First-principles data

With r2SCAN, we obtain for Al3Lu3O12Sc2 garnet a density of 6.47 g/cc, an energy relative to competing phases of 8 meV per atom and a cohesion energy of 6.97 eV atom⁻¹.

With r2SCAN, we obtain for HfMgO8Sb2 [Immm] a density of 6.81 g/cc, an energy relative to competing phases of 35 meV per atom and a cohesion energy of 5.37 eV atom⁻¹.